SrMgB2O5 [P21/c] by r2SCAN meta-GGA => Mg quadrupolar coupling magnitude 8.74 MHz, max. NQR freq. (Mg) 2.50 MHz
Ga1 Rh2 Sc2 [Immm] by r2SCAN meta-GGA => interband ε2 averaged over 800–2500 nm 29
Cu1 Ge2 P3 [Imm2] by r2SCAN meta-GGA => ωp 0.63 eV, r.m.s. Fermi speed 3.06 ×10⁵ m/s, ρ·λ 415 ×10⁻¹⁶ Ω m², smallest intraband plasma frequency 0.37 eV, maximum Drude plasma frequency 0.88 eV, ρλ product along the best axis 225 ×10⁻¹⁶ Ω m²
Ca2 Sn4 Y3 [P2_1/c] by r2SCAN meta-GGA => N_3d(EF) of Ca in states/(eV·Ca atom) 0.16, N_4d(EF) of Y in states/(eV·Y atom) 0.49, N_5s(EF) of Sn in states/(eV·Sn atom) 0.011, N_5p(EF) of Sn in states/(eV·Sn atom) 0.15
Cs2 F6 Li1 W1 [Pmmn] by r2SCAN+U => Cs 5p orbital occupancy per atom 5.9, occupied Cs 5p band centre relative to the VBM -7.62 eV, W 5d orbital occupancy per atom 3.8, occupied W 5d band centre relative to the VBM -2.42 eV, F 2p orbital occupancy per atom 5.7, occupied F 2p band centre relative to the VBM -4.69 eV
Cl1 Mn2 O4 P1 [Pna2_1] by r2SCAN+U => C11 134 GPa, C12 62.6 GPa, C13 52.6 GPa, C22 108 GPa, C23 55.4 GPa, C33 119 GPa
AgAu4Zn3 [P4/mmm] by r2SCAN meta-GGA => ε″ (interband, 0.5 eV) 80, ε″ (interband, 0.75 eV) 29, ε″ (interband, 1 eV) 13, ε″ (interband, 1.25 eV) 8.6, ε″ (interband, 1.5 eV) 5.2, ε″ (interband, 2 eV) 7.1
ordered HgIn0.5Al0.5Cl2 [Cm] by r2SCAN+rVV10 => Al–Cl nearest-neighbor distance 2.14 angstrom, Hg–Hg nearest-neighbor distance 3.04 angstrom, Hg–In nearest-neighbor distance 3.05 angstrom
Co4 Ga9 La11 [Cmmm] by r2SCAN meta-GGA => mean La Bader volume 23.9 Å3, mean Co Bader volume 18.7 Å3, mean Ga Bader volume 26.6 Å3
HgOsBr6 [C2/c] by r2SCAN+rVV10 => DOS effective mass md* of the conduction band 3.7 m₀, effective density of states for electrons at T = 300 K 1.8e+20 cm⁻³, energy offset of the next same-spin conduction band 0.00 eV, mh 1.4 m₀, hole density-of-states effective mass 4.2 m₀, NV (300 K) 2.2e+20 cm⁻³
CaBePH [P3m1] by r2SCAN shifted to the HSE06 gap => calculated offset of the absorption onset above the band gap 1.32 eV, threshold energy for direct absorption of 10 per micrometer 3.35 eV, direct-transition absorption coefficient α(589 nm) 0.00 per μm, theoretical maximum power conversion efficiency of a 0.5 μm thick solar cell from direct absorption 1.7 %
Cs1 Rb1 Se3 Si1 [C2/m] by r2SCAN+rVV10 shifted to the HSE06 gap => refractive index n (λ → ∞) 2.02, high-frequency dielectric constant 4.09, 589 nm refractive index 2.10, long-wavelength refractive-index anisotropy 0.120, optical anisotropy Δn (589 nm) 0.145, Abbe number (νd) 17